Simulation summary

bare monoclinic HfO2(001), ordered monolayer of the sulfonic acid C6H6O3S (R-SO3H → RSO3* + H*, R = phenyl, H* on a surface anion), 2.53 molecules per nm², 2 per cell by r2SCAN+rVV10 on rev-vdW-DF2 geometries (remark: not checked against measurements; the surface may rebuild to a lower form; includes a rearrangement of the surface) -> grafting energy per molecule from the vapour onto the ungrafted surface (favourable when negative) -3.45 eV
pristine (111) facet of Ir, ordered monolayer of the phosphonic acid C2H7O3P (R-PO(OH)2 → RPO3H* + ½ H2, R = ethyl), grafting density 3.93 molecules/nm², 1 per simulation cell by BEEF-vdW on rev-vdW-DF2 geometries (remark: not checked against measurements; a thicker slab probably binds a little more strongly) -> grafting energy per molecule from the vapour onto the ungrafted surface (favourable when negative) -0.90 eV
bare Al(111), ordered monolayer of the thiol C12H26S (R-SH → RS* + ½ H2, R = dodecyl), 4.15 molecules per nm², 2 per cell by BEEF-vdW on rev-vdW-DF2 geometries (remark: not checked against measurements; a thicker slab binds a little more weakly) -> grafting energy per molecule from the vapour onto the ungrafted surface (favourable when negative) -1.83 eV
bare Ta(110), ordered monolayer of the alkyne C6H10 (R-C≡CH → RCC* + ½ H2, R = butyl), 4.35 molecules per nm², 1 per cell by r2SCAN+rVV10 on rev-vdW-DF2 geometries (remark: not checked against measurements) -> grafting energy per molecule from the vapour onto the ungrafted surface (favourable when negative) -4.64 eV, surface work function prior to functionalisation 5.01 eV
bare WC(0001), ending in W, ordered monolayer of the phosphonic acid C4H11O3P (R-PO(OH)2 → RPO3H* + ½ H2, R = butyl), grafting density 3.9 molecules/nm², 2 per simulation cell by r2SCAN+rVV10 on rev-vdW-DF2 geometries (remark: not checked against measurements) -> grafting energy per molecule from the vapour onto the ungrafted surface (favourable when negative) -3.06 eV, surface work function prior to functionalisation 5.15 eV
pristine (111) facet of Au, ordered monolayer of the phosphonic acid C12H24F3O3P (R-PO(OH)2 → RPO3H* + ½ H2, R = 12,12,12-trifluorododecyl), grafting density 3.92 molecules/nm², 2 per simulation cell by BEEF-vdW on rev-vdW-DF2 geometries (remark: not checked against measurements; without the herringbone reconstruction) -> grafting energy per molecule from the vapour onto the ungrafted surface (favourable when negative) -0.81 eV, surface work function prior to functionalisation 5.39 eV
bare wurtzite ZnO(10-10), ordered monolayer of the thiol C6HF5S (R-SH → RS* + H*, R = pentafluorophenyl, H* on a surface anion), 3.98 molecules per nm², 2 per cell by rev-vdW-DF2 (remark: not checked against measurements) -> grafting energy per molecule from the vapour onto the ungrafted surface (favourable when negative) -2.13 eV, ΔE_rxn per unit area (vs uncoated surface + gas, negative if exothermic) -8.5 eV/nm²
pristine (111) facet of Pt, ordered monolayer of the phosphonic acid C18H39O3P (R-PO(OH)2 → RPO3* + H2, R = octadecyl), grafting density 4.28 molecules/nm², 2 per simulation cell by optB88-vdW on rev-vdW-DF2 geometries (remark: not checked against measurements) -> grafting energy per molecule from the vapour onto the ungrafted surface (favourable when negative) -1.99 eV
bare tetragonal SrTiO3(001), SrO-ended, ordered monolayer of the carboxylic acid C7H6O2 (R-COOH → RCOO* + H*, R = phenyl, H* on a surface anion), grafting density 4.95 molecules/nm², 3 per simulation cell by r2SCAN+rVV10 on rev-vdW-DF2 geometries (remark: not checked against measurements) -> grafting energy per molecule from the vapour onto the ungrafted surface (favourable when negative) -2.47 eV
bare (11̄02)-oriented α-Al₂O₃ substrate, ordered monolayer of the thiol C12H26S (R-SH → RS* + H*, R = dodecyl, H* on a surface anion), grafting density 4.11 molecules/nm², 1 per simulation cell by rev-vdW-DF2 (remark: not checked against measurements) -> grafting energy per molecule from the vapour onto the ungrafted surface (favourable when negative) -2.42 eV, ΔE_rxn per unit area (vs uncoated surface + gas, negative if exothermic) -9.9 eV/nm²
uncoated beta-Ga₂O₃(010), ordered monolayer of the alcohol C4H10O (R-OH → RO* + H*, R = butyl, H* on a surface anion), grafting density 1.46 molecules/nm², 1 per simulation cell by r2SCAN+rVV10 on rev-vdW-DF2 geometries (remark: not checked against measurements; the uncoated surface has a lower, rebuilt form; includes a rearrangement of the surface) -> grafting energy per molecule from the vapour onto the ungrafted surface (favourable when negative) -2.90 eV
clean monoclinic ZrO₂(001), ordered monolayer of the amine C12H27N (R-NH2 → RNH2*, R = dodecyl), grafting density 3.73 molecules/nm², 1 per simulation cell by r2SCAN+rVV10 on rev-vdW-DF2 geometries (remark: not checked against measurements; the surface may rebuild to a lower form) -> grafting energy per molecule from the vapour onto the ungrafted surface (favourable when negative) -2.50 eV
bare RuAl(110), ordered monolayer of the thiol C2H6S (R-SH → RS* + ½ H2, R = ethyl), 3.19 molecules per nm², 2 per cell by BEEF-vdW on rev-vdW-DF2 geometries (remark: not checked against measurements; r2SCAN+rVV10's magnetism here may be an artefact) -> grafting energy per molecule from the vapour onto the ungrafted surface (favourable when negative) -1.78 eV, surface work function prior to functionalisation 4.91 eV
4H-polytype SiC(0001) with every topmost Si atom bearing one OH, ordered monolayer of the aminosilane C10H12F5NSi (O-H* + R-SiMe2(NMe2) → O-SiMe2R* + HNMe2, R = pentafluorophenyl), grafting density 2.44 molecules/nm², 1 per simulation cell by optB88-vdW on rev-vdW-DF2 geometries (remark: not checked against measurements; on the hexagonally stacked one of this polytype's two terraces) -> grafting energy per molecule from the vapour onto the ungrafted surface (favourable when negative) -0.02 eV
bare Co(0001), ordered monolayer of the thiol C11H22S (R-SH → RS* + ½ H2, R = undec-10-enyl), 5.44 molecules per nm², 2 per cell by optB88-vdW on rev-vdW-DF2 geometries (remark: not checked against measurements) -> grafting energy per molecule from the vapour onto the ungrafted surface (favourable when negative) -2.82 eV
bare rutile TiO2(110), ordered monolayer of the phosphonic acid C10H6F17O3P (R-PO(OH)2 → RPO3H* + H*, R = 1H,1H,2H,2H-perfluorodecyl, H* on a surface anion), 2.61 molecules per nm², 1 per cell by BEEF-vdW on rev-vdW-DF2 geometries (remark: not checked against measurements; sensitive to the slab's thickness) -> grafting energy per molecule from the vapour onto the ungrafted surface (favourable when negative) -2.68 eV
bare CoSi2(111), ending in a Si-Co-Si trilayer, ordered monolayer of the phosphonic acid C4H11O3P (R-PO(OH)2 → RPO3H* + ½ H2, R = butyl), grafting density 3.28 molecules/nm², 2 per simulation cell by rev-vdW-DF2 (remark: not checked against measurements; a proton has passed between the heads, so the equation gives their average form; includes a rearrangement of the surface) -> grafting energy per molecule from the vapour onto the ungrafted surface (favourable when negative) -2.24 eV, ΔE_rxn per unit area (vs uncoated surface + gas, negative if exothermic) -7.3 eV/nm²
bare rutile GeO2(110), ordered monolayer of the sulfonic acid C10H5F17O3S (R-SO3H → RSO3* + H*, R = 1H,1H,2H,2H-perfluorodecyl, H* on a surface anion), 3.74 molecules per nm², 2 per cell by optB88-vdW on rev-vdW-DF2 geometries (remark: not checked against measurements; sensitive to the slab's thickness) -> grafting energy per molecule from the vapour onto the ungrafted surface (favourable when negative) -3.19 eV
pristine (110) facet of Mo, ordered monolayer of the sulfonic acid C6H6O3S (R-SO3H → RSO3* + ½ H2, R = phenyl), grafting density 3.58 molecules/nm², 1 per simulation cell by rev-vdW-DF2 (remark: not checked against measurements) -> grafting energy per molecule from the vapour onto the ungrafted surface (favourable when negative) -2.74 eV, ΔE_rxn per unit area (vs uncoated surface + gas, negative if exothermic) -9.8 eV/nm², surface work function prior to functionalisation 4.85 eV
pristine (111) facet of Ag, ordered monolayer of the sulfonic acid C10H5F17O3S (R-SO3H → RSO3* + ½ H2, R = 1H,1H,2H,2H-perfluorodecyl), grafting density 3.47 molecules/nm², 1 per simulation cell by rev-vdW-DF2 (remark: not checked against measurements) -> grafting energy per molecule from the vapour onto the ungrafted surface (favourable when negative) -1.54 eV, ΔE_rxn per unit area (vs uncoated surface + gas, negative if exothermic) -5.3 eV/nm², surface work function prior to functionalisation 4.81 eV
adsorbate-free RuO₂(110), ordered monolayer of the thiol C4H10S (R-SH → RS* + H*, R = butyl, H* on a surface anion), grafting density 2.55 molecules/nm², 1 per simulation cell by rev-vdW-DF2 (remark: not checked against measurements; r2SCAN+rVV10's magnetism here may be an artefact; without spin, though the layer may be magnetic) -> grafting energy per molecule from the vapour onto the ungrafted surface (favourable when negative) -2.61 eV, ΔE_rxn per unit area (vs uncoated surface + gas, negative if exothermic) -6.6 eV/nm²
pristine (111) facet of Rh, ordered monolayer of the carboxylic acid C3H6O2 (R-COOH → RCOO* + ½ H2, R = ethyl), grafting density 4.6 molecules/nm², 2 per simulation cell by r2SCAN+rVV10 on rev-vdW-DF2 geometries (remark: not checked against measurements) -> grafting energy per molecule from the vapour onto the ungrafted surface (favourable when negative) -1.23 eV, surface work function prior to functionalisation 5.25 eV
pristine (0001) facet of Re, ordered monolayer of the phosphonic acid C10H6F17O3P (R-PO(OH)2 → RPO3H* + ½ H2, R = 1H,1H,2H,2H-perfluorodecyl), grafting density 3.81 molecules/nm², 1 per simulation cell by rev-vdW-DF2 (remark: not checked against measurements) -> grafting energy per molecule from the vapour onto the ungrafted surface (favourable when negative) -2.79 eV, ΔE_rxn per unit area (vs uncoated surface + gas, negative if exothermic) -10.6 eV/nm², surface work function prior to functionalisation 5.27 eV
adsorbate-free GaN(101̄0), ordered monolayer of the carboxylic acid C13H10O2 (R-COOH → RCOO* + H*, R = biphenyl-4-yl, H* on a surface anion), grafting density 4.06 molecules/nm², 2 per simulation cell by optB88-vdW on rev-vdW-DF2 geometries (remark: not checked against measurements) -> grafting energy per molecule from the vapour onto the ungrafted surface (favourable when negative) -4.20 eV
pristine (110) facet of W, ordered monolayer of the phosphonic acid C18H39O3P (R-PO(OH)2 → RPO3H* + ½ H2, R = octadecyl), grafting density 3.54 molecules/nm², 1 per simulation cell by BEEF-vdW on rev-vdW-DF2 geometries (remark: not checked against measurements) -> grafting energy per molecule from the vapour onto the ungrafted surface (favourable when negative) -3.53 eV, surface work function prior to functionalisation 5.05 eV
adsorbate-free ZrN(100), ordered monolayer of the amine C18H39N (R-NH2 → RNH2*, R = octadecyl), grafting density 4.77 molecules/nm², 1 per simulation cell by optB88-vdW on rev-vdW-DF2 geometries (remark: not checked against measurements) -> grafting energy per molecule from the vapour onto the ungrafted surface (favourable when negative) -2.96 eV
(111) face of Ge with one Ge–H bond per top-layer atom, ordered monolayer of the alkene C20H40 (Ge-H* + R-CH=CH2 → Ge-CH2CH2R*, R = octadecyl), grafting density 3.61 molecules/nm², 1 per simulation cell by BEEF-vdW on rev-vdW-DF2 geometries (remark: not checked against measurements) -> grafting energy per molecule from the vapour onto the ungrafted surface (favourable when negative) -2.24 eV
pristine (0001) facet of Ru, ordered monolayer of the thiol C6H5F9S (R-SH → RS* + ½ H2, R = 1H,1H,2H,2H-perfluorohexyl), grafting density 2.65 molecules/nm², 1 per simulation cell by BEEF-vdW on rev-vdW-DF2 geometries (remark: not checked against measurements) -> grafting energy per molecule from the vapour onto the ungrafted surface (favourable when negative) -2.28 eV, surface work function prior to functionalisation 5.24 eV
adsorbate-free NiAl(110), ordered monolayer of the thiol C6HF5S (R-SH → RS* + ½ H2, R = pentafluorophenyl), grafting density 2.89 molecules/nm², 1 per simulation cell by BEEF-vdW on rev-vdW-DF2 geometries (remark: not checked against measurements) -> grafting energy per molecule from the vapour onto the ungrafted surface (favourable when negative) -1.03 eV, surface work function prior to functionalisation 4.91 eV
adsorbate-free MgO(100), ordered monolayer of the amine C4H11N (R-NH2 → RNH2*, R = butyl), grafting density 3.79 molecules/nm², 1 per simulation cell by BEEF-vdW on rev-vdW-DF2 geometries (remark: not checked against measurements) -> grafting energy per molecule from the vapour onto the ungrafted surface (favourable when negative) -0.53 eV
adsorbate-free TiN(100), ordered monolayer of the carboxylic acid C12H24O3 (R-COOH → RCOO* + ½ H2, R = 11-hydroxyundecyl), grafting density 3.74 molecules/nm², 1 per simulation cell by optB88-vdW on rev-vdW-DF2 geometries (remark: not checked against measurements) -> grafting energy per molecule from the vapour onto the ungrafted surface (favourable when negative) -3.78 eV
bare rutile SnO₂(110), ordered monolayer of the phosphonic acid C11H25O4P (R-PO(OH)2 → RPO3H* + H*, R = 11-hydroxyundecyl, H* on a surface anion), grafting density 3.11 molecules/nm², 2 per simulation cell by r2SCAN+rVV10 on rev-vdW-DF2 geometries (remark: not checked against measurements; sensitive to the slab's thickness; a proton has passed between the heads, so the equation gives their average form) -> grafting energy per molecule from the vapour onto the ungrafted surface (favourable when negative) -4.65 eV